Calculated properties

a free-standing (11-20) film of 12 cation layers cut from hexagonal (P-3m1) La2O3, indexed on a 3.9 × 3.9 × 6.1 Å cell, bare / one-shot HSE06 on r2SCAN+rVV10 orbitals and geometries (remark: not checked against measurements; the k-mesh can miss a band edge) / bulk-referenced electron affinity (average of the two surfaces): -0.34 eV